Task: estimate the r2SCAN+rVV10 result for YbIF in No. 189.
Answer: calculated Eg 0.2 eV

Task: estimate the HSE06 result for Pr₃BiO₆ in No. 148 (remark: 4f levels left out).
Answer: calculated Eg 3.8 eV

Task: estimate the r2SCAN result for K₂Na₃P₃O₁₀ in No. 15.
Answer: calculated Eg 5.2 eV

Q: What does HSE06 give for NaTlThCl₆ in No. 163?
A: The calculated Eg is 5.2 eV.

Q: What does HSE06 give for Rb3Sr2PaS6 in C2/m?
A: The calculated Eg is 3.5 eV.

Task: estimate the r2SCAN result for TiNb₂V₂B₆ in No. 65.
Answer: calculated Eg 0.0 eV

Task: estimate the HSE06 result for Cs₂K₂HgSb₂ in No. 166.
Answer: calculated Eg 1.4 eV

Task: estimate the HSE06 result for NiTiSnS₃ in No. 11.
Answer: calculated Eg 0.6 eV